Calculated properties

HISS gives Zr4V3CrGe4 (C2/m, monoclinic) (at 15 GPa) a computed band gap E_g of 0.00 eV.
HSEsol gives Ta2CrIr (P4/mmm) a computed band gap E_g of 0.00 eV.